Computed values

Pd6As [#123]
functional: r2SCAN, Reuss's bound at 300 K
bulk modulus in the Reuss approximation at T = 300 K from the r2SCAN meta-GGA: 158.5 GPa